Computed values

B3LYP-D4/C-PCM with no outer waters predicts that the aqueous species [Ru(NH3)6(H2O)]^4+ (capped trigonal prism (CTP), spin singlet) has a d_min(Ru–NH3) of 2.108 Å, a longest Ru–NH3 bond length of 2.136 Å and a d(Ru–OH2) of 2.085 Å.